1. monoclinic SnMoSeS3 in Pm: PBE+D3(BJ) D(E) averaged from about 0.4 eV below to about 0.4 eV above EF 0.289 states/eV per atom
2. hexagonal Be2Mn in P6_3/mmc: vdW-DF-cx D(E) averaged from about 0.4 eV below to about 0.4 eV above EF 0.636 states/eV per atom
3. TaNbWRu9 in P3m1: DFT-PBEsol D(E) averaged from about 0.4 eV below to about 0.4 eV above EF 1.023 states/eV per atom, mixing energy relative to TaNb2Ru9 and TaW2Ru9 in the P-3m1 structure -1.162 meV/atom
4. Ti2Co3GeSi3 in Amm2: rSCAN D(E) averaged from about 0.4 eV below to about 0.4 eV above EF 0.703 states/eV per atom
5. hexagonal actinium nitride in P6_3mc, silicon on the nitrogen site (Si_N), 16.7% Si-doped: LAK (remark: doubtful: a missing or small moment may come from starting with too little spin, or none) D(E) averaged from about 0.4 eV below to about 0.4 eV above EF 0.662 states/eV per atom
6. tetragonal VTaC2 in I4_1/amd: DFT-PBEsol D(E) averaged from about 0.4 eV below to about 0.4 eV above EF 0.507 states/eV per atom
7. tetragonal KCu4S3 in P4/mmm, neutral vacant copper site (Va_Cu), 32-atom supercell: vdW-DF2 (remark: doubtful) D(E) averaged from about 0.4 eV below to about 0.4 eV above EF 0.474 states/eV per atom
8. BaCd in Pm-3m: DFT-PBE D(E) averaged from about 0.4 eV below to about 0.4 eV above EF 0.853 states/eV per atom, Γ-point frequency of the computational cell's topmost phonon branch 81.41 cm-1, Drude plasma energy ħω_p averaged over directions 4.396 eV, (ρλ)_avg over directions 16.46 10⁻¹⁶ Ω m²
9. delta-Al3Ni2 in P-3m1: DFT-PBE D(E) averaged from about 0.4 eV below to about 0.4 eV above EF 0.293 states/eV per atom
10. Ti5Si3C in P63/mcm, neutral Si-on-C antisite, 36-atom cell: DFT-PBE D(E) averaged from about 0.4 eV below to about 0.4 eV above EF 0.562 states/eV per atom
11. TaNbS2Se2 in P-6m2, Sb substituting for Nb, 1 in 4: DFT (LDA) D(E) averaged from about 0.4 eV below to about 0.4 eV above EF 0.541 states/eV per atom
12. hexagonal TiMo3S8 in P-6m2, neutral vacant molybdenum site (Va_Mo) (site 2 of 2), 36-atom supercell: PBE+D3(BJ) D(E) averaged from about 0.4 eV below to about 0.4 eV above EF 0.380 states/eV per atom
13. Hf2W2C3 in R-3m, neutral Hf vacancy, 28-atom cell: DFT-PBE D(E) averaged from about 0.4 eV below to about 0.4 eV above EF 0.412 states/eV per atom
14. YCI, sheet: DFT (LDA) D(E) averaged from about 0.4 eV below to about 0.4 eV above EF 0.259 states/eV per atom
15. LaIrSi3 in I4mm: DFT-PBEsol D(E) averaged from about 0.4 eV below to about 0.4 eV above EF 0.318 states/eV per atom
16. tetragonal Mg3CdCu8 in P-4m2, neutral vacant magnesium site (Va_Mg) (next to 12 Cu and 4 Mg), 24-atom supercell: DFT-r2SCAN D(E) averaged from about 0.4 eV below to about 0.4 eV above EF 0.344 states/eV per atom